DFT results

We ran PBE on α-quartz-type CO2 (at 2.5 gigapascals) and found that its conduction-band effective mass is 1.14 m_0.

When SrIn2TiO6 (R32, rhombohedral) is calculated with BLYP, the conduction-band effective mass is 0.61 m_0.

When Zn3SSeTe (Imm2) is calculated with PBE, the conduction-band effective mass is 0.10 m_0.

When ordered Ge0.2Si0.8 (R3m, rhombohedral) is calculated with RPBE, the conduction-band effective mass is 0.28 m_0.

We ran WC on ScSbO4 (Cmmm, orthorhombic) and found that its conduction-band effective mass is 0.33 m_0.

When cubic perovskite CsCdF3 ((001) biaxial strain, ε = -2%) is calculated with PBEsol, the conduction-band effective mass is 0.40 m_0.

When InAl2P2As (Imm2, orthorhombic) is calculated with PBE, the conduction-band effective mass is 0.34 m_0.

We ran PBEsol on CdB2ZrO6 (R-3) (-1% biaxial strain in the (0001) plane) and found that its conduction-band effective mass is 0.63 m_0.

We ran PBE+D3(BJ) on ordered MoS0.25Se1.75 (P3m1, trigonal) ((0001) biaxial strain, ε = -1.6%) and found that its conduction-band effective mass is 0.52 m_0.

When ordered GaSe0.5S0.5 (P-6m2, hexagonal) (uniaxial ε_[1-100] = -2.4%, ε_⊥ = 0) is calculated with PBE+D3(BJ), the conduction-band effective mass is 0.56 m_0.

We ran revPBE+D3(BJ) on GaAl2As3 (P3m1) and found that its conduction-band effective mass is 0.09 m_0.

When ordered Cd0.5Zn0.5Sc2O4 (F-43m, cubic) is calculated with PBE, the conduction-band effective mass is 0.40 m_0.